First-principles data

* Ag2CuSnSe3S [Cm]: r2SCAN+rVV10 Ag 4d partial density of states at the Fermi level per eV per Ag atom 0.33, Cu 3d partial density of states at the Fermi level per eV per Cu atom 0.72, Sn 5s partial density of states at the Fermi level per eV per Sn atom 0.012, Sn 5p partial density of states at the Fermi level per eV per Sn atom 0.039, Se 4p partial density of states at the Fermi level per eV per Se atom 0.81, S 3p partial density of states at the Fermi level per eV per S atom 0.54